Computed values

r²SCAN on HSE06 geometries gives a defect pair of a carbon-for-oxygen substitution and a missing oxygen atom in hafnium oxide (HfO2) (Pca2_1) (charge +1, spin 1/2, on the O site with 4 Hf at a mean 2.18 Å and the O site with 4 Hf at a mean 2.18 Å, about C1 symmetry, nucleus: Hf with 7 O at 2.02 to 2.25 Å, 4.45 Å from the atom with the most spin) (remark: this charge is never the stable one; the electron may be partly the host's own; the isotropic part lacks core polarization) an isotropic component of the ¹⁷⁷Hf hyperfine tensor of 19.5 MHz and a dipolar ¹⁷⁷Hf hyperfine coupling constant T (A∥ = a_iso + 2T) of 1.53 MHz.

r²SCAN on HSE06 geometries gives La on Hf's site next to La on Zr's site in HfZrO4 (Pc) (polar orthorhombic phase, Hf and Zr in alternate (001) planes, charge -1, spin 1/2, about C1 symmetry, nucleus: Hf with 7 O at 1.99 to 2.23 Å, 2.21 Å from the atom with the most spin) (remark: this charge is never the stable one; the defect's images may have set the spin's place; the isotropic part lacks core polarization) an isotropic component of the ¹⁷⁷Hf hyperfine tensor of -22.4 MHz and a dipolar ¹⁷⁷Hf hyperfine coupling constant T (A∥ = a_iso + 2T) of -0.70 MHz.

PBEsol on HSE06 geometries gives a defect pair of a hafnium-for-aluminum substitution and a hafnium-for-aluminum substitution in α-alumina (R-3c) (charge 0, spin 1, about Ci symmetry, nucleus: Hf with 6 O at 2.05 to 2.17 Å, part of the defect and with the most spin, mean of 2 alike) (remark: hardly checked against measurements for such a metal; the ground state is unsure; the orbital term is left out, and may be large; the isotropic part lacks core polarization) an isotropic component of the ¹⁷⁷Hf hyperfine tensor of 21.7 MHz and a dipolar ¹⁷⁷Hf hyperfine coupling constant T (A∥ = a_iso + 2T) of 8.75 MHz.

PBEsol on HSE06 geometries gives a defect pair of a hafnium-for-silicon substitution and a hafnium-for-silicon substitution in low quartz (silica) (charge +1, spin 1/2, about C1 symmetry, nucleus: Hf with 6 O at 1.90 to 2.84 Å, part of the defect, 2.14 Å from the atom with the most spin) (remark: the isotropic part lacks core polarization) an isotropic component of the ¹⁷⁷Hf hyperfine tensor of -29.5 MHz and a dipolar ¹⁷⁷Hf hyperfine coupling constant T (A∥ = a_iso + 2T) of -0.17 MHz.

PBEsol on HSE06 geometries gives a defect pair of a boron-for-silicon substitution and an yttrium-for-hafnium substitution in hafnon (hafnium silicate) (charge -1, spin 1/2, about Cs symmetry, nucleus: Hf with 8 O at 2.10 to 2.26 Å, 4.19 Å from the atom with the most spin) (remark: the isotropic part lacks core polarization) an isotropic component of the ¹⁷⁷Hf hyperfine tensor of 21.0 MHz and a dipolar ¹⁷⁷Hf hyperfine coupling constant T (A∥ = a_iso + 2T) of 4.82 MHz.